Computed values

With optB88-vdW on rev-vdW-DF2 geometries, we obtain for an ordered monolayer of the phosphonic acid C12H27O3P (R-PO(OH)2 → RPO3H* + ½ H2, R = dodecyl) on clean (110) facet of RuAl (areal density 3.19 nm⁻², 2-molecule supercell) (remark: not checked against measurements; r2SCAN+rVV10's magnetism here may be an artefact) a reaction energy per molecule relative to the uncoated surface and gas-phase molecules (negative = favorable) of -3.44 eV.
With rev-vdW-DF2, we obtain for an ordered monolayer of the thiol C6H6S (R-SH → RS* + ½ H2, R = phenyl) on bare Ti(0001) (3.37 molecules per nm², 1 per cell) (remark: not checked against measurements; r2SCAN+rVV10's magnetism here may be an artefact; a ring has leant over, and binds through its carbons; without spin, though the layer may be magnetic) a reaction energy per molecule relative to the uncoated surface and gas-phase molecules (negative = favorable) of -3.68 eV and a SAM formation energy per area vs the unfunctionalized surface and gas-phase precursor (favorable when negative) of -12.4 eV/nm².
Calculations on an ordered monolayer of the phosphonic acid C6H7O3P (R-PO(OH)2 → RPO3H* + ½ H2, R = phenyl) on clean (100) facet of TiC (areal density 4.29 nm⁻², 2-molecule supercell) with BEEF-vdW on rev-vdW-DF2 geometries (remark: not checked against measurements) yield a reaction energy per molecule relative to the uncoated surface and gas-phase molecules (negative = favorable) of -1.47 eV and a φ (uncoated substrate) of 4.65 eV.
With optB88-vdW on rev-vdW-DF2 geometries, we obtain for an ordered monolayer of the phosphonic acid C6H2F5O3P (R-PO(OH)2 → RPO3H* + ½ H2, R = pentafluorophenyl) on adsorbate-free Cu(100) surface (areal density 3.16 nm⁻², 2-molecule supercell) (remark: not checked against measurements) a reaction energy per molecule relative to the uncoated surface and gas-phase molecules (negative = favorable) of -2.25 eV.
Calculations on an ordered monolayer of the silanetriol C8H20O3Si (O-H* + R-Si(OH)3 → O-Si(OH)2R* + H2O, R = octyl) on hydroxylated α-Al2O3(1-102) with 4.1 μ1-OH and 4.1 bridging OH per nm² (areal density 4.11 nm⁻², 1-molecule supercell) with optB88-vdW on rev-vdW-DF2 geometries (remark: not checked against measurements; the silanes aren't cross-linked; protons moved, so the layer isn't quite the equation's product) yield a reaction energy per molecule relative to the uncoated surface and gas-phase molecules (negative = favorable) of -2.69 eV.
Calculations on an ordered monolayer of the phosphonic acid C12H11O3P (R-PO(OH)2 → RPO3H* + ½ H2, R = biphenyl-4-yl) on bare Ir(111) (5.24 molecules per nm², 2 per cell) with optB88-vdW on rev-vdW-DF2 geometries (remark: not checked against measurements; a thicker slab probably binds a little more strongly) yield a reaction energy per molecule relative to the uncoated surface and gas-phase molecules (negative = favorable) of -2.10 eV.
With rev-vdW-DF2, we obtain for an ordered monolayer of the phosphonic acid C10H6F17O3P (R-PO(OH)2 → RPO3* + H2, R = 1H,1H,2H,2H-perfluorodecyl) on bare Co(0001) (3.17 molecules per nm², 1 per cell) (remark: not checked against measurements) a reaction energy per molecule relative to the uncoated surface and gas-phase molecules (negative = favorable) of -1.92 eV, a SAM formation energy per area vs the unfunctionalized surface and gas-phase precursor (favorable when negative) of -6.1 eV/nm² and a φ (uncoated substrate) of 5.23 eV.
Calculations on an ordered monolayer of the alcohol C10H5F17O (R-OH → RO* + H*, R = 1H,1H,2H,2H-perfluorodecyl, H* on a surface anion) on clean (10-10) facet of GaN (areal density 3.04 nm⁻², 1-molecule supercell) with rev-vdW-DF2 (remark: not checked against measurements) yield a reaction energy per molecule relative to the uncoated surface and gas-phase molecules (negative = favorable) of -3.11 eV and a SAM formation energy per area vs the unfunctionalized surface and gas-phase precursor (favorable when negative) of -9.4 eV/nm².
Calculations on an ordered monolayer of the amine C10H6F17N (R-NH2 → RNH2*, R = 1H,1H,2H,2H-perfluorodecyl) on adsorbate-free Rh(111) surface (areal density 3.22 nm⁻², 2-molecule supercell) with BEEF-vdW on rev-vdW-DF2 geometries (remark: not checked against measurements) yield a reaction energy per molecule relative to the uncoated surface and gas-phase molecules (negative = favorable) of -1.56 eV and a φ (uncoated substrate) of 5.36 eV.
Calculations on an ordered monolayer of the carboxylic acid C12H24O3 (R-COOH → RCOO* + H*, R = 11-hydroxyundecyl, H* on a surface anion) on bare SnO2(110) in the rutile structure (areal density 4.66 nm⁻², 2-molecule supercell) with r2SCAN+rVV10 on rev-vdW-DF2 geometries (remark: not checked against measurements; sensitive to the slab's thickness; not every molecule is bonded to the surface; protons moved, so the layer isn't quite the equation's product) yield a reaction energy per molecule relative to the uncoated surface and gas-phase molecules (negative = favorable) of -3.06 eV.
With BEEF-vdW on rev-vdW-DF2 geometries, we obtain for an ordered monolayer of the amine C6H7N (R-NH2 → RNH2*, R = phenyl) on bare RuO2(110) (3.4 molecules per nm², 2 per cell) (remark: not checked against measurements; r2SCAN+rVV10's magnetism here may be an artefact; without spin, though the layer may be magnetic) a reaction energy per molecule relative to the uncoated surface and gas-phase molecules (negative = favorable) of -1.51 eV.
With optB88-vdW on rev-vdW-DF2 geometries, we obtain for an ordered monolayer of the thiol C4H10S (R-SH → RS* + ½ H2, R = butyl) on adsorbate-free Nb(110) surface (areal density 3.72 nm⁻², 2-molecule supercell) (remark: not checked against measurements) a reaction energy per molecule relative to the uncoated surface and gas-phase molecules (negative = favorable) of -3.06 eV.
With BEEF-vdW on rev-vdW-DF2 geometries, we obtain for an ordered monolayer of the phosphonic acid C12H24F3O3P (R-PO(OH)2 → RPO3H* + H*, R = 12,12,12-trifluorododecyl, H* on a surface anion) on clean (10-10) facet of AlN (areal density 2.59 nm⁻², 2-molecule supercell) (remark: not checked against measurements; protons moved, so the layer isn't quite the equation's product) a reaction energy per molecule relative to the uncoated surface and gas-phase molecules (negative = favorable) of -6.96 eV.
With rev-vdW-DF2, we obtain for an ordered monolayer of the sulfonic acid C4H10O3S (R-SO3H → RSO3* + H*, R = butyl, H* on a surface anion) on bare monoclinic ZrO2(-111) (4.51 molecules per nm², 2 per cell) (remark: not checked against measurements) a reaction energy per molecule relative to the uncoated surface and gas-phase molecules (negative = favorable) of -2.48 eV and a SAM formation energy per area vs the unfunctionalized surface and gas-phase precursor (favorable when negative) of -11.2 eV/nm².
With r2SCAN+rVV10 on rev-vdW-DF2 geometries, we obtain for an ordered monolayer of the silanetriol C7H10O3Si (O-H* + R-Si(OH)3 → O-Si(OH)2R* + H2O, R = benzyl) on 4H-SiC(0001) with one OH on every top-layer Si atom (areal density 3.49 nm⁻², 2-molecule supercell) (remark: not checked against measurements; on the hexagonally stacked one of this polytype's two terraces; the silanes aren't cross-linked) a reaction energy per molecule relative to the uncoated surface and gas-phase molecules (negative = favorable) of -0.82 eV.
Calculations on an ordered monolayer of the amine C4H11N (R-NH2 → RNH2*, R = butyl) on bare CoSi2(111), ending in a Si-Co-Si trilayer (4.1 molecules per nm², 2 per cell) with optB88-vdW on rev-vdW-DF2 geometries (remark: not checked against measurements; not every molecule is bonded to the surface) yield a reaction energy per molecule relative to the uncoated surface and gas-phase molecules (negative = favorable) of -1.12 eV.